GW (G₀W₀@PBE) predicts that diamond (carbon) (under an applied pressure of 6 GPa) has a calculated band gap of 5.51 eV. Experiment gives C (diamond, Fd-3m) at ambient pressure a band gap of 5.5 eV (300 K).

HSE06@PBE predicts that ordered In₀.₅Ga₀.₅P in P3m1, trigonal (-1.6% (0001) biaxial strain) has a calculated band gap of 1.30 eV. Experiment gives In0.5Ga0.5P (phase not stated) a band gap of 1.83 eV (p-type layer in tandem cell).

optB88-vdW predicts that tin dioxide (SnO₂) in Fd-3m, cubic has a calculated band gap of 1.29 eV. In experiments on SnO2 (P42/mnm), the band gap is 3.5 eV (n-type electrode).

PBE gives ordered Sn₀.₅Ge₀.₂₅Si₀.₂₅O₂ in P2/m, monoclinic a calculated band gap of 1.51 eV.